Computed values

We ran r²SCAN+D3(BJ) on Mo4SSe7 (P3m1) and found that its hole mass (harmonic mean over directions) is 1.102 m_e.
We ran MACE-MPA-0 (machine-learned potential) on Pb₃Ti₂SnO₉ (Cm) and found that its lowest optical phonon at the zone centre (negative if imaginary) is 40.43 cm⁻¹.
We ran DFT (PBEsol) on ordered CuS₀.₅Te₀.₅ (Cm) and found that its density is 5.920 g/cm³, its mean distance to the nearest neighbour is 2.278 Å, its lattice constant a is 6.449 Å, its lattice constant b is 3.802 Å, its lattice constant c is 6.874 Å and its β of the conventional cell is 107.4 °.
We ran DFT-LDA on ordered Sn₀.₇₅Si₀.₂₅O₂ (Cmmm) (at 5 gigapascals) and found that its mean electron mass is 0.23 m_e.